Calculated properties

diamond (C), Ir$_{\mathrm{C}}$, charge 0, spin 1/2, about C3v symmetry, nucleus: C with 3 C at 1.50 Å and 1 Ir at 1.84 Å, 1.84 Å from the atom with the most spin by DD-PBE0 on HSE06 geometries => isotropic HFCC for ¹³C 44.1 MHz, anisotropic ¹³C HFC A$_{aniso}$ (A∥ = A$_{iso}$ + 2A_aniso) 33.4 MHz, site spin magnetisation (Voronoi-cell integration) 0.261 electrons
4H-SiC [P6$_3$mc, hexagonal], Ga$_{\mathrm{Si}}$-Si$_{\mathrm{C}}$ pair, 4H polytype, charge 0, spin 1/2, on the hexagonal site of Si and the quasi-cubic site of C, about Cs symmetry, nucleus: C with 4 Si at 1.87 to 1.89 Å, 3.1 Å from the atom with the most spin by r2SCAN on HSE06 geometries (remark: in a test radical the isotropic part was over 25% off the all-electron value) => isotropic HFCC for ¹³C 9.97 MHz, anisotropic ¹³C HFC A$_{aniso}$ (A∥ = A$_{iso}$ + 2A_aniso) 3.01 MHz
InP, C$_{\mathrm{P}}$-V$_{\mathrm{P}}$ pair, charge +1, spin 1/2, about Cs symmetry, nucleus: C with 4 In at 2.17 to 2.26 Å, part of the defect, 6.62 Å from the atom with the most spin by r2SCAN on HSE06 geometries (remark: this charge is never the stable one; in a test radical the isotropic part was over 25% off the all-electron value) => isotropic HFCC for ¹³C 1.22 MHz, anisotropic ¹³C HFC A$_{aniso}$ (A∥ = A$_{iso}$ + 2A_aniso) 0.79 MHz
cubic BN, C$_{\mathrm{N}}$-Mg$_{\mathrm{B}}$ pair, charge +1, spin 1/2, about C1 symmetry, nucleus: C with 3 B at 1.52 to 1.61 Å, 1 N at 1.56 Å and 1 Mg at 1.92 Å, part of the defect, 3.23 Å from the atom with the most spin by r2SCAN on HSE06 geometries (remark: probably depends on the cell's size; in a test radical the isotropic part was over 25% off the all-electron value) => isotropic HFCC for ¹³C 2.48 MHz, anisotropic ¹³C HFC A$_{aniso}$ (A∥ = A$_{iso}$ + 2A_aniso) 3.05 MHz